{"compound": "Pr2N", "space_group": "P-3m1", "system": "(0001) surface", "method": "r2SCAN", "surface formation energy [J/m²]": 0.72}
{"compound": "BaZn(CO3)2", "space_group": "R-3", "method": "r2SCANh", "formation energy per atom [eV per atom]": -2.01}
{"compound": "NiPdSi₂", "space_group": "P2₁/m, #11", "method": "PBEsol", "room-temperature resistivity [μΩ cm]": 14.7}
{"compound": "Ta₃Be₂", "space_group": "P4/mbm, #127", "system": "(201) face", "method": "r2SCAN", "E_vac − EF [eV]": 4.74}